PBEsol on r2SCAN geometries run on a-Al2O3 between two TiN(001) contacts, interstitial H (3.6 Å into the electrode from the electrode's outer plane; nearest its centre are H at 0.0 Å, N at 1.0 Å and Ti at 1.9 Å) in a stack (remark: atoms' shifts narrowly missed their lab check; one small model of the interface; the stack has a lower, rebuilt form) finished: initial-state N 1s XPS shift produced by the defect at a single atomic site 1.0 Å from its center = 0.44 eV, initial-state contribution to the defect-induced Ti 2p binding-energy shift ΔE_B, averaged over 2 atoms 1.9 Å from the defect center (algebraically lower of 2 distinct shifts at that distance) = -0.15 eV, defect-induced Ti 2p XPS binding energy shift in the initial-state approximation for the one atom of the higher-valued of 2 types located 1.9 Å from the center of the defect = -0.10 eV, average initial-state N 1s BE shift due to the defect for 2 atoms 2.2 Å from its center = 0.04 eV, initial-state N 1s XPS shift produced by the defect at a single atomic site 2.3 Å from its center = 0.06 eV, initial-state Ti 2p XPS shift produced by the defect at a single atomic site 2.6 Å from its center = 0.09 eV
PBEsol on HSE06 geometries run on Si3N4/Al0.25Ga0.75N system (polar Al0.25Ga0.75N orientations), N dangling bond (backed by three Ga) (charge -1; 1.0 Å into the Al0.25Ga0.75N from the interface at the N face (000-1) of Al0.25Ga0.75N; nearest its centre are N at 0.0 Å, Ga at 1.8 Å and Ga at 1.8 Å) in a stack (remark: atoms' shifts narrowly missed their lab check; one small model of the interface) finished: initial-state N 1s XPS shift produced by the defect at a single atomic site 0.0 Å from its center = -1.83 eV, average initial-state Ga 2p BE shift due to the defect for 2 atoms 1.8 Å from its center = -0.86 eV, initial-state Ga 2p XPS shift produced by the defect at a single atomic site 1.9 Å from its center = -0.83 eV, initial-state Ga 2p XPS shift produced by the defect at a single atomic site 3.0 Å from its center = -0.49 eV, initial-state N 1s XPS shift produced by the defect at a single atomic site 3.0 Å from its center = -0.57 eV, initial-state contribution to the defect-induced N 1s binding-energy shift ΔE_B, averaged over 2 atoms 3.1 Å from the defect center (algebraically lower of 2 distinct shifts at that distance) = -0.58 eV